Simulation summary

| formula | system | functional | remark | result |
|---|---|---|---|---|
| amorphous In-Ga-Zn-O (In:Ga:Zn = 1:2:1) | O atom (bonded to 3 Ga at 1.86 to 1.92 Å), defect-free, quenched sample 6 | HSE06 on r²SCAN geometries | such values missed their lab check; a learned potential made the glass | quadrupole coupling C_Q of ¹⁷O 6.33 MHz |
| a-InZnO (In:Zn = 1:1) | O atom (bonded to 3 In and 1 Zn; 3.91 Å from the defect) at interstitial H (charge +1; as a hydroxyl; nearest metals Zn at 2.2 Å, In at 2.6 Å, In at 2.7 Å, In at 2.7 Å and In at 2.9 Å) | r²SCAN | such values missed their lab check; a learned potential made the glass | quadrupole coupling C_Q of ¹⁷O -2.30 MHz; field-gradient asymmetry η 0.78 |
| amorphous Ga-Zn oxide (Ga:Zn = 2:1) | O atom (bonded to 3 Ga; 3.28 Å from the defect) at an O vacancy (charge +2; the missing O was bonded to 3 Ga; nearest metals Ga at 2.0 Å, Ga at 2.5 Å, Ga at 3.1 Å, Ga at 3.5 Å and Ga at 3.5 Å) | LAK on r²SCAN geometries | such values missed their lab check; a learned potential made the glass | quadrupole coupling C_Q of ¹⁷O 4.41 MHz |
| amorphous In-Ga-Zn-O (In:Ga:Zn = 2:1:2) | O atom (bonded to 4 In; 3.75 Å from the defect) at an O vacancy (charge +2; the missing O was bonded to 1 In, 1 Ga and 1 Zn; nearest metals Zn at 2.7 Å, Zn at 2.7 Å, Ga at 2.8 Å, In at 3.1 Å and Ga at 3.6 Å) | r²SCAN | such values missed their lab check; a learned potential made the glass; includes a lasting rearrangement of the glass | quadrupole coupling C_Q of ¹⁷O -3.38 MHz; field-gradient asymmetry η 0.69 |